[DFT-PBE] zinc-blende ZnS: calculated Eg^dir = 2.010 eV [measured: band gap = 3.54 eV (zincblende, 300 K, direct)]
[DFT-PBE] tetragonal GeSiC2 (#115), [001] axis strained uniaxially by +1%: calculated electronic band gap = 1.4 eV